rev-vdW-DF2 predicts that gaseous Fe(phen)2(CNS)2 (from the crystal with space group Pbcn, 4 formula units per primitive cell) has a dipole moment μ of 12.27 D and a mean Fe–N bond distance of 2.127 Å.
ωB97X-D3(BJ) gives gaseous Sn(OH)4 a dipole moment μ of 0.02 D.
ωB97X-D3(BJ) gives gaseous AlH(CH3)(OH) a dipole moment μ of 0.61 D.
ωB97X-D3(BJ) predicts that gaseous SiF2(OCH3)2 has a dipole moment μ of 2.44 D.